First-principles data

InGaZnO$_{4}$ in the amorphous phase, Ga atom (bonded to 4 O and 1 H; to 4 O without the defect; 2.10 Å from the defect) at an O vacancy holding one H (charge -1; as H on metal; the missing O was bonded to 2 In and 1 Ga; nearest metals Ga at 2.1 Å, Ga at 2.3 Å, In at 2.6 Å, In at 2.8 Å and In at 3.5 Å) by LAK on r2SCAN geometries (remark: such values missed their lab check; a learned potential made the glass; it may ionize in a larger cell; metals trap two of the electrons, and in HSE06 such forms are almost never as stable as charge +1) → quadrupole coupling C_Q of ⁷¹Ga 35.1 MHz
amorphous Ga2O3, Ga atom (neighbours O at 1.81, 1.86, 1.88 and 1.96 Å; nearest metal Ga at 3.17 Å; 2.65 Å from the defect) at interstitial H (charge +1; as a hydroxyl; nearest metals Ga at 2.3 Å, Ga at 2.6 Å, Ga at 2.7 Å, Ga at 2.8 Å and Ga at 2.9 Å) by HSE06 on r2SCAN geometries (remark: such values missed their lab check; a learned potential made the glass; includes a lasting rearrangement of the glass) → quadrupole coupling C_Q of ⁷¹Ga 25.0 MHz, field-gradient asymmetry η 0.85